Calculated properties

Mn5B6 [Cmmm, orthorhombic], no spin
functional: DFT (r2SCAN)
mean atomic volume: 7.7 Å³/atom

Nb4Mn4Ni4GaSi3 [P-43m, cubic]
functional: MACE-MPA-0 (machine-learned potential)
mean atomic volume: 13.0 Å³/atom

VFeCoGa [F-43m]
functional: SevenNet-l3i5 (machine-learned potential)
mean atomic volume: 11.8 Å³/atom

In5AlP3Sb3 [Amm2, orthorhombic]
functional: BEEF-vdW
mean atomic volume: 25.6 Å³/atom

Li2HgSiSSe3 [Cm], Cm order with 50% unlike pairs
functional: DFT (r2SCAN)
mean atomic volume: 23.5 Å³/atom

Pd2NiSiGe2 [P-4m2, tetragonal]
functional: DFT (r2SCAN)
mean atomic volume: 14.7 Å³/atom

MgErCu2 [Fm-3m]
functional: DFT (PBEsol)
remark: not the ground state
mean atomic volume: 17.7 Å³/atom

SbAs3Te6 [P21/m, monoclinic], +2.4% biaxial strain in the (001) plane
functional: DFT (PBEsol)
remark: doubtful: it relaxed to a cell whose proportions differ from the given one's by over 8%
mean atomic volume: 29.9 Å³/atom